Calculated properties

| Compound | Symmetry | System | Method | Remark | Result |
|---|---|---|---|---|---|
| a 4-atom W cluster on α-cristobalite SiO2(101) with 2.4 OSiMe3 and 2.4 OH per nm² | - | unreacted with the surface | rev-vdW-DF2 | the same calculation in r2SCAN+rVV10 missed its lab check; may include a change of the surface itself; an atom lies within the surface; rests on an intact structure that is metastable against reacting with the surface; the flat form isn't level | ΔE(upright or heaped − flat-lying) -0.48 eV |
| gallium phosphide (GaP) | - | oxygen atom occupying a phosphorus lattice site paired with a magnesium atom occupying a gallium lattice site, charge -1, spin 1/2, about Cs symmetry, nucleus: P with 4 Ga at 2.35 to 2.36 Å, 5.95 Å from the atom with the most spin, mean of 2 alike | r2SCAN on HSE06 geometries | - | Voronoi spin population of the atom 0.021 electrons |
| the gas-phase ligand exchange IrCl(CO)3 + SiH(CH3)3 → IrH(CO)3 + SiCl(CH3)3 | - | - | r2SCAN-D4//ωB97X-D3(BJ) | not checked against measurements | relative enthalpy ΔH of the singlet TS in step 1 of 2 at 298 K (separated reactants as zero) 16.6 kJ mol⁻¹ |
| HZO (HfZrO4) | Pc, #7 | titanium atom occupying a hafnium lattice site paired with a fluorine atom occupying an oxygen lattice site, polar orthorhombic phase, Hf and Zr in alternate (001) planes, charge 0, spin 1/2, on the O site with 2 Hf and 1 Zr at a mean 2.11 Å, about C1 symmetry, nucleus: O with 1 Ti at 2.10 Å, 2 Zr at 2.12 to 2.25 Å and 1 Hf at 2.21 Å, 2.1 Å from the atom with the most spin | PBEsol on HSE06 geometries | - | ¹⁷O isotropic hyperfine coupling constant 3.33 MHz; axial component of the ¹⁷O hyperfine tensor, (A∥ − A_iso)/2 -2.27 MHz; nuclear quadrupole coupling constant of ¹⁷O -0.75 MHz; Voronoi spin population of the atom 0.019 electrons |
| amorphous ternary oxide containing indium and gallium in a mole ratio of 2 to 1 | - | 12 O atoms (those within 4 Å of the defect) at an O vacancy (charge 0; the missing O was bonded to 4 In; nearest metals In at 1.8 Å, In at 2.1 Å, In at 2.3 Å, In at 2.7 Å and Ga at 3.7 Å) | DFT-r2SCAN | not checked against measurements; a learned potential made the glass | average initial-state O 1s core-level binding energy shift relative to the same atoms in the defect-free structure -0.05 eV |
| ZnO (P63mc) with Ta on 1.39% of the Zn sites (5.9×10²⁰ cm⁻³) | - | periodic array of neutral dopants, at the undoped r2SCAN lattice, site symmetry 3m, no spin-orbit coupling | DFT-r2SCAN | not checked against measurements; another form is close in energy, and other methods may prefer it | average energy above the valence band maximum of the Ta d level in the conduction band 3.85 eV; lower edge of the Ta d level in the conduction band relative to the VBM 3.46 eV; upper edge of the tantalum d resonance in the conduction band with respect to the valence-band maximum 4.20 eV; proportion of states occupied in the conduction-band Ta d level 0.0 %; projection of the conduction-band Ta d level onto the Ta atom 37 % |
| the gas-phase dissociative electron attachment e⁻ + LaPhCl2 → LaPhCl⁻ (rearranged) + Cl | - | - | CCSD(T)//ωB97X-D3(BJ) | not checked against measurements; spin-contaminated | thermochemical threshold E_th(0 K) 4.17 eV |
| a (001) superlattice of perovskite SrTiO3 and SrZrO3 | - | 3 and 1 cation planes in turn, stress-free, space group Pc, pseudocubic axes a ≤ b | DFT (LDA) | not checked against measurements; its symmetry isn't settled | lattice constant a 3.902 Å; b-axis lattice constant 3.902 Å; unit-cell edge length c 3.913 Å; cell volume per formula unit 59.59 Å3; average bond angle at the anions bridging octahedra 166.2 °; maximum deviation of the cell angles from 90° 0.1 ° |